Computed values

compound; theory; Hf-O distance (new bond in the first product) [Å]; Hf-O Mayer bond order (new bond in the first product); Hirshfeld charge on the Hf in the first product [e]; H-I distance (new bond in the second product) [Å]; H-I Mayer bond order (new bond in the second product)
protonolysis reaction HfI₄ + CH₃CH(CH₃)OH → Hf(CH₃CH(CH₃)O)I3 + HI in the gas phase; ωB97X-D3(BJ); 1.86; 1.24; 0.51; 1.61; 0.99